At the vdW-DF-cx level, monoclinic HgPb2I3Cl in Cm (remark: doubtful: it includes the strain energy of another functional's geometry) shows an alloy formation enthalpy from the C2/m parent compounds HgPb2Cl4 and HgPb2I4 of 8.893 meV/atom.